We ran HSE06 on an atomically thin sheet of In3Ga3SSe5 and found that its electron affinity is 3.90 eV. When MgZn5O6(100) [C2/m, No. 12] (film thickness 19.1 Å) is calculated with LDA, the electron affinity is 4.43 eV. We ran r2SCAN+D3(BJ) on zirconium at the titanium position (Zr_Ti) in a sheet of titanium dichloride (on 1 of 12 sublattice sites) and found that its electron affinity is 3.31 eV. When a sheet of Hf4ZrSe10 [C2/m] (1 layer) is calculated with rev-vdW-DF2, the electron affinity is 5.19 eV. We ran PBEsol on In3Ga2As3Sb2(100) [Imm2, No. 44] (film thickness 4.3 Å) and found that its electron affinity is 4.13 eV. We ran r2SCAN on RbGaP(010) [C2/m, No. 12] (film thickness 9.9 Å) and found that its electron affinity is 1.72 eV. We ran r2SCAN on an atomically thin sheet of Al2Se5 [C2/m, No. 12] (number of layers: 2) and found that its electron affinity is 3.84 eV. We ran LAK on Ag2GeSiS4(110) [Pmn21, No. 31] (film thickness 10.3 Å) and found that its electron affinity is 3.28 eV.